Q: What does DFT-r2SCAN give for monoclinic HfO2 (P2_1/c) (baddeleyite structure, axes a < b < c, β = 100°, in tension along [10-1], other stresses relaxed)?
A: The distance between the Hf-O neighbours that the load stretches most (at 10% tensile strain) is 2.313 Å, the distance between the Hf-O neighbours that the load stretches most (at 10.4% tensile strain) is 2.336 Å, the distance between the Hf-O neighbours that the load stretches most (at 11.2% tensile strain) is 2.390 Å and the distance between the Hf-O neighbours that the load stretches most (at 12.5% tensile strain) is 2.550 Å.